Ba2PtAuAl4(010) surface in Amm2, No. 38, film thickness 6.4 Å by PBEsol => mean density of states in a window of roughly ±0.2 eV centred on EF 0.600 states/eV per atom
Ba3Ag5(010) surface in Cmcm, No. 63, film thickness 11.6 Å by r²SCAN (remark: doubtful) => mean density of states in a window of roughly ±0.2 eV centred on EF 0.501 states/eV per atom
CaAuZn3(110) surface in Cmcm, No. 63, film thickness 20.5 Å by LDA => mean density of states in a window of roughly ±0.2 eV centred on EF 0.467 states/eV per atom
LaZnAs2 in P4/nmm, (100) surface, 6.1 Å film by rev-vdW-DF2 => mean density of states in a window of roughly ±0.2 eV centred on EF 0.375 states/eV per atom
TiNiAl2, (001) slab, slab thickness of about 12 Å, indexed in the ordered cell, Al atoms nearest the surface replaced with Cu by HSE06 => mean density of states in a window of roughly ±0.2 eV centred on EF 0.329 states/eV per atom
HfTiCu in I4mm, (110) surface, 6.4 Å film by AM05 => mean density of states in a window of roughly ±0.2 eV centred on EF 1.485 states/eV per atom
NbPd7 in I4/mmm, No. 139 by vdW-DF3-opt1 => mean density of states in a window of roughly ±0.2 eV centred on EF 0.531 states/eV per atom
CaPd2Sn(10-10) surface in P6_3/mmc, No. 194, film thickness 7.9 Å by r²SCAN+D3(BJ)-ATM => mean density of states in a window of roughly ±0.2 eV centred on EF 0.432 states/eV per atom
AuIn in P63/mmc, (10-10) surface, 11.2 Å film by PBEsol => mean density of states in a window of roughly ±0.2 eV centred on EF 0.421 states/eV per atom
ScZrRh2(110) surface in Fm-3m, No. 225, film thickness 11.4 Å by rev-vdW-DF2 => mean density of states in a window of roughly ±0.2 eV centred on EF 0.588 states/eV per atom
Pt3SSe2Te3 in Cm, No. 8, ultrathin sheet, N = 2 layers by rVV10 => mean density of states in a window of roughly ±0.2 eV centred on EF 0.293 states/eV per atom
Ti2TaW2Mo4(001) surface in C2/m, No. 12, film thickness 20.1 Å by WC => mean density of states in a window of roughly ±0.2 eV centred on EF 0.828 states/eV per atom
Sc2CoSi2 in C2/m by r²SCAN => mean density of states in a window of roughly ±0.2 eV centred on EF 0.662 states/eV per atom
TiPd5Cu2(100) surface in I4/mmm, No. 139, film thickness 7.9 Å by r²SCAN => mean density of states in a window of roughly ±0.2 eV centred on EF 0.304 states/eV per atom
TiVAl2(100) surface in I4/mmm, No. 139, film thickness 11.6 Å by HSE06 => mean density of states in a window of roughly ±0.2 eV centred on EF 0.487 states/eV per atom
La3Pd2CuAl3(10-10) surface in P-62m, No. 189, film thickness 12.5 Å by BLYP => mean density of states in a window of roughly ±0.2 eV centred on EF 0.710 states/eV per atom
U2Co2Al in P4/mbm by HSE06 => mean density of states in a window of roughly ±0.2 eV centred on EF 0.609 states/eV per atom
YScSb2 in P-3m1, (11-20) surface, 12.6 Å film by PBEsol => mean density of states in a window of roughly ±0.2 eV centred on EF 0.222 states/eV per atom
Y6MnSn2 in P-62m, (10-10) surface, 7.0 Å film by PBEsol => mean density of states in a window of roughly ±0.2 eV centred on EF 0.871 states/eV per atom, spin polarization near the Fermi level -10.21 %, maximum spin magnetic moment on a single atom 2.445 μ_B
Ag4ZnIn2(001) surface in C2/m, No. 12, film thickness 14.6 Å by HSE06 (remark: doubtful) => mean density of states in a window of roughly ±0.2 eV centred on EF 0.283 states/eV per atom
Ti2W2CN(100) surface in I-4m2, No. 119, film thickness 4.2 Å by r²SCAN => mean density of states in a window of roughly ±0.2 eV centred on EF 0.639 states/eV per atom
Fe in P6/mmm, No. 191 by PBEsol+SOC => mean density of states in a window of roughly ±0.2 eV centred on EF 1.758 states/eV per atom, maximum spin magnetic moment on a single atom 0.014 μ_B [measured: Fe (γ, Fm-3m): ordered moment 0.7 μB (for Fe, neutron diffraction)]
Y2Pt6Al(001) surface in C2/m, No. 12, film thickness 6.0 Å by r²SCAN+SOC => mean density of states in a window of roughly ±0.2 eV centred on EF 0.552 states/eV per atom
Ca2LaZn2Ga2(11-20) surface in R-3m, No. 166, film thickness 4.4 Å by HSE06 => mean density of states in a window of roughly ±0.2 eV centred on EF 0.551 states/eV per atom
ScZnIn2 in Cmcm, (001) surface, 9.9 Å film by r²SCAN => mean density of states in a window of roughly ±0.2 eV centred on EF 0.693 states/eV per atom
Mg3La3IrPd2 in P-62m, No. 189 by r²SCAN => mean density of states in a window of roughly ±0.2 eV centred on EF 0.648 states/eV per atom
Cs2TcBr6 in Fm-3m, (110) surface, 7.4 Å film by r²SCAN+SOC (remark: doubtful: the average over energy may be far from the value at the Fermi level itself, and can even change the other way) => mean density of states in a window of roughly ±0.2 eV centred on EF 1.415 states/eV per atom
Y6AsN2S2 in C2/m, (110) surface, 10.6 Å film by r²SCAN+D3(BJ) => mean density of states in a window of roughly ±0.2 eV centred on EF 0.435 states/eV per atom
VWSi4 in P4/mmm, No. 123 by HSE06 => mean density of states in a window of roughly ±0.2 eV centred on EF 0.204 states/eV per atom
FeAl(110) surface in Imma, No. 74, film thickness 9.6 Å by HSE06 => mean density of states in a window of roughly ±0.2 eV centred on EF 0.232 states/eV per atom, spin polarization near the Fermi level 6.16 %, maximum spin magnetic moment on a single atom 3.203 μ_B
ordered Sn0.5Ge0.5Te in R3m, No. 160 by LDA => mean density of states in a window of roughly ±0.2 eV centred on EF 0.100 states/eV per atom
La4YAu5(110) surface in P4/mmm, No. 123, film thickness 10.4 Å by PBEsol => mean density of states in a window of roughly ±0.2 eV centred on EF 0.921 states/eV per atom